- monoclinic BiSbTe$_{3}$ [P2/m], interstitial palladium atom, an ordered alloy: HSE06 (remark: a lower state may be missing; a further charge may be stable; this method missed its lab check) only thermodynamically stable charge state 0.00 e
- triclinic Ge$_{4}$Se$_{3}$S [P$\bar{1}$], tellurium atom occupying a selenium lattice site, an ordered alloy, on the 2i site with 3 Ge neighbours at a mean 2.56 Å: r²SCAN+rVV10 with HSE06 band edges only thermodynamically stable charge state 0.00 e